monoclinic BiVAs2Cl2 (Pm)
functional: PBE+D3(BJ)
formation energy: -0.38 eV/atom